Q: What does r2SCAN give for the alpha-Gd2S3(001) surface (7.5 Å thick film)?
A: The magnetic moment is 2.8 μB/atom.